* hydroxylated bixbyite In2O3(111), with 3.4 bridging OH per nm², reaction O-H* + Sn(tBu)(NMe2)3 → O-Sn(tBu)(NMe2)2* + HNMe2 (first ligand exchange), 1.78 nm² cell: RPBE//r2SCAN+rVV10 (remark: r2SCAN+rVV10 missed its lab check on barriers) barrier height referenced to the adsorbed state -0.37 eV, ETS − E(separated reactants) 0.97 eV, reverse barrier from the adsorbed products 0.19 eV
* OCCH₂CC(O)O* → CCH₂CC(O)O* + O* on Ir(100): r2SCAN+rVV10//rev-vdW-DF2 (remark: the same calculation in rev-vdW-DF2 missed its lab check) activation energy from the adsorbed reactant 1.02 eV
* non-crystalline Ga-Zn oxide of metal composition Ga:Zn = 2:1, O atom (bonded to 3 Ga at 1.81 to 2.13 Å), defect-free, quenched sample 7: HSE06 on r2SCAN geometries (remark: such values missed their lab check; a learned potential made the glass; the sign means little, as η is near 1) C_Q (e²qQ/h) of ¹⁷O -4.04 MHz
* tantalum mononitride (TaN) [P-62m, #189], boron interstitial, another low site, B takes a site of N and pushes that atom out, B next to 5 Ta and 1 N, host N displaced off the lattice sites, 0.06 Å from the nearest ideal N site: r2SCAN meta-GGA shortest boron-tantalum distance 2.09 angstrom, shortest boron-nitrogen distance 2.38 angstrom
* dissociation of gaseous Cr(C₂H₄)(CO)₅ into Cr(CO)₅ and C₂H₄: B2GP-PLYP-D3(BJ)//ωB97X-D3(BJ) (remark: not checked against measurements) BDE(0 K) 1.37 eV
* OH-terminated α-cristobalite SiO₂(101) with 4.9 OH nm⁻² as single silanols, reaction O-Ta(NMe2)4* + H2S → O-Ta(NMe2)3(SH)* + HNMe2 (co-reactant's ligand exchange; following O-H* + Ta(NMe2)5 → O-Ta(NMe2)4* + HNMe2; the grafted Ta is bonded to one O of the surface), 1.63 nm² cell: r2SCAN+rVV10 (remark: this method missed its lab check on barriers; a lower path may exist) E_act (adsorbed reactants → TS) 0.09 eV, barrier height measured from the separated reactants -0.34 eV, reverse barrier from the adsorbed products 0.97 eV, overall barrier height including desorption, max(Ej − Ei) over all states i and later states j 0.84 eV
* gaseous IrO2H, name: hydridodioxoiridium: binary-encounter-Bethe (BEB) theory on G0W0 levels//ωB97X-D3(BJ) (remark: not checked against measurements) total ionization cross section at an incident electron energy of 100 eV 8.50 Å², total ionization cross section at an incident electron energy of 200 eV 7.22 Å², total ionization cross section at an incident electron energy of 500 eV 4.49 Å², total ionization cross section at an incident electron energy of 1000 eV 2.79 Å²
* C on Si's site with added H near the interface of SiO2 on the polar faces of 4H-SiC, 6.4 Å into the 4H-SiC from interface 2, the C face, (000-1), of 4H-SiC against SiO2: HSE06 hybrid DFT (remark: one site in one model; the passivant doesn't stay bonded at the defect; not checked against measurements) energy of the passivation reaction with atoms taken from or returned to H₂ molecules, for a Fermi level in the middle of the 4H-SiC band gap (negative when exothermic) 0.69 eV
* bare Cu(111) surface, reaction Et* + H* → C2H6 (ligand's removal by adsorbed hydrogen; following C2H6 → Et* + H*), 0.88 nm² cell: r2SCAN+rVV10 ZPE contribution to the activation energy -0.01 eV, ΔZPE of reaction (to separated products) 0.15 eV
* purple gold (AuAl₂) [Fm-3m, #225], silver replacing aluminum: RPBE on r2SCAN geometries (remark: not checked against measurements) heat of solution of silver (references: bulk Ag and bulk Al) 0.83 eV
* clean InP(001)-2×4 mixed-dimer model, reaction H2Se(g) → SeH* + H* (dissociative adsorption; SeH goes to the In atom and H to the P atom) at the two atoms of one dimer (bare In and bare P), 2.77 nm² cell: rev-vdW-DF2//r2SCAN+rVV10 (remark: not checked against measurements) reactant adsorption energy (negative if bound) -0.52 eV, relative energy of the product (non-interacting reactants taken as zero) -1.24 eV
* α-Al2O3 [R-3c], Sn on Al's site, net spin 0 μB at charge +1 and 1 μB at charge 0: DD-r2SCAN + one-dimensional multiphonon theory with HSE06 coupling (remark: one charge is never the lowest (negative U); from an extrapolated curve; near or past the s-wave limit, so it only shows fast capture; such values missed their lab check badly, and real capture can be far faster) electron capture cross section by direct multiphonon emission at room temperature for the defect in charge state +1 7.6e-14 cm²
* h-boron nitride, beryllium–beryllium complex (Be_B–Be_B), at the measured lattice, charge 0, spin 1, about C1 symmetry, nucleus: N with 2 B at 1.42 to 1.43 Å and 1 Be at 1.60 Å, 2.54 Å from the atom with the most spin: HSE06 hybrid DFT ¹⁴N HFC principal value Aii (lowest in magnitude) 4.89 MHz, ¹⁴N HFC principal value Aii (second largest in magnitude) 5.22 MHz, largest-magnitude principal value of the ¹⁴N hyperfine tensor 16.9 MHz, core-polarization contribution to the ¹⁴N isotropic hyperfine coupling constant -3.96 MHz
* As_In point defect close to the HfO₂/InAs(001) interface, In-terminated on the InAs side, 0.9 Å into the InAs from interface 2, the lower cation-terminated (001) face of InAs against HfO2, at a site bonded to 2 As + 2 O, Fermi level at the VBM of InAs, against grey As and tetragonal In: r2SCAN meta-GGA (remark: one site in one model; not checked against measurements) defect formation energy in charge state +2 0.80 eV, defect formation energy in charge state +1 1.33 eV, defect formation energy in charge state 0 1.53 eV
* ZrSiO4 [I41/amd], N on O's site next to N on O's site, charge -1, spin 1/2, about C1 symmetry, nucleus: Zr with 2 N at 2.04 to 2.26 Å and 6 O at 2.17 to 2.38 Å, 2.26 Å from the atom with the most spin: DD-PBE0 on HSE06 geometries (remark: this charge is never the stable one) ⁹¹Zr quadrupole coupling constant CQ -43.3 MHz, integrated spin magnetization in the atom's Voronoi volume -0.023 electrons
* Ta(110) with 7.3 F per nm² on its terrace, etch step *TaOF + *F → TaOF2(g) (the Ta is an adatom, and takes F from the terrace), 1.23 nm² cell: r2SCAN+rVV10 (remark: not checked against measurements; the open-shell product is less sure) reaction energy with the separated products as the final state 4.87 eV, product desorption energy 4.59 eV
* hafnium disilicide (HfSi₂) [Cmcm, #63], C49 structure, axes c < a < b, in shear on (010) along [100], other stresses relaxed: r2SCAN meta-GGA τ_true(γ = 21%) 15.8 GPa, τ_true(γ = 22.8%) 15.7 GPa
* 4H-silicon carbide, vacancy–magnesium complex (Vac_C–Mg_Si), 4H polytype, charge -2, on the C site with 4 Si at 1.88 to 1.90 Å and the Si site with 4 C at 1.88 to 1.89 Å, atom: Si with 3 C at 1.90 to 1.93 Å, 1.9 Å from the defect: r2SCAN ΔSCF (remark: such values missed their lab check; the frozen core may make Si's shifts 10 to 20% too large) silicon 2p core-electron binding energy minus its value at the same site in the defect-free lattice -2.05 eV, ΔEB(Si 2p) relative to the perfect-crystal Si site average -2.03 eV, initial-state component of the silicon 2p XPS chemical shift, referenced to the same crystallographic site in the defect-free host -1.58 eV, final-state contribution to the Si 2p core-level shift relative to the same site in the perfect crystal -0.47 eV
* hydroxylated (0001) surface of wurtzite ZnO with 5.6 bridging OH groups per nm², Hf atom (bonded to 3 N and C, and to 2 O of the surface) of intact adsorbed HfCp(NMe2)3, coverage 0.92 per nm²: r2SCAN+rVV10 (remark: the slab has an unscreened polarization field; partly dissociated, with a bond stretched by over 18%; a bond of the surface opens) Hf-N bond length (min) 2.07 angstrom, Hf-N bond length (max) 2.31 angstrom, interatomic distance between bonded Hf and C atoms 2.46 angstrom, minimum adsorbate–substrate bond length d(Hf–O) 2.17 angstrom, maximum bond length r_max(Hf–O_surf) 2.19 angstrom, height along the surface normal, measured from the adsorbate-free slab's topmost heavy atom 1.9 angstrom
* monoclinic HfO2 [P21/c], Sn on Hf's site next to interstitial H, net spin 1 μB at charge -2 and 0 μB at charge -3: HISS (remark: one charge is never the lowest (negative U); the pair isn't bound at some charges; this method missed its lab check) trap level Et − Ev (2-/3-) 5.04 eV, trap depth Ec − Et (2-/3-) 1.53 eV
* a-InGaZnO₄ (cooling rate 3 K/ps), O atom (bonded to 1 In, 1 Ga and 1 Zn; 3.17 Å from the defect) at an O vacancy holding two H (charge 0; as two H on metals; the missing O was bonded to 2 In and 2 Zn; nearest metals In at 2.0 Å, Zn at 2.0 Å, Zn at 2.2 Å, In at 2.7 Å and Ga at 3.3 Å): r2SCAN meta-GGA (remark: not checked against measurements; a learned potential made the glass; with the core hole its sign may differ) initial-state ΔBE(O 1s) vs. the O mean in the defect-free film -0.15 eV, initial-state chemical shift of the O 1s XPS binding energy from the same atom's defect-free value 0.04 eV
* β-gallia, vacancy–calcium complex (Vac_O–Ca_Ga), on the O site with 3 Ga neighbours at a mean 1.91 Å and the Ga site with 6 O neighbours at a mean 2.00 Å, net spin 0 μB at charge +1 and 1 μB at charge 0: HSE06 hybrid DFT (remark: one charge is never the lowest (negative U); one vibration describes it poorly; the host also self-traps holes; from an extrapolated curve; such barriers missed their lab check, and real ones can be far lower) activation barrier for capture of a hole at charge 0, Marcus model 0.21 eV
* gas-phase adduct of Ga(CH₃O)(CH₃)₂ with CH₃OH preceding protonolysis to Ga(CH₃O)₂(CH₃) and CH₄, singlet: r2SCAN-D4//ωB97X-D3(BJ) (remark: not checked against measurements) relative enthalpy ΔH at 298 K (isolated reactants taken as zero) -62.8 kJ mol⁻¹
* platinum dialuminide (PtAl₂) [Fm-3m, #225]: PBEsol on rescaled r2SCAN geometries bulk N(EF) 0.392 states/(eV atom)